DFT results

compound, space group, case, measured, functional, result
Ba3SnS5, "I4/mcm, #140", +1% biaxial strain in the (001) plane, -, DFT (PBEsol), lattice constant a 8.441 Å; lattice constant c 14.24 Å; density 4.523 g/cm³; mean distance to the nearest neighbour 2.730 Å; shortest distance from Sn to its first shell of neighbours 2.363 Å; longest distance from Sn to its first shell of neighbours 2.363 Å
Zn2In2O5, P63/mmc, +1% biaxial strain in the (0001) plane, "unstrained Zn2In2O5 ((1,2)-type, P63/mmc): a = 3.376, c = 23.15 Å", DFT (PBEsol), lattice constant a 3.470 Å; lattice constant c 22.59 Å; density 6.211 g/cm³; mean distance to the nearest neighbour 2.023 Å; shortest distance from O to its first shell of neighbours 1.957 Å; longest distance from O to its first shell of neighbours 2.171 Å